At the r²SCAN+rVV10 level, BaZnMnTe3 in Cmcm shows an electron effective mass m* of 0.38 mₑ.
At the r²SCAN+rVV10 level, Cs2CuH3 in P63/mmc shows an electron effective mass m* of 1.10 mₑ.
At the r²SCAN+U level, ZnCoSi2O6 in C2/c shows an electron effective mass m* of 46.00 mₑ.
According to r2SCAN, CaLaPH2 in Cmcm has an electron effective mass m* of 0.42 mₑ.